PdPtRhTa (I4̄m2)
functional: r2SCAN meta-GGA
cell volume per atom: 15 Å3/atom